Cu2CdSnSTe3 [Cm] | PET-OMat-S (machine-learned potential) | volume per atom 28.4 Å³ per atom
ordered Mg0.6Cd0.4Se [I-4m2] | M05 | calculated min. direct gap 3.706 eV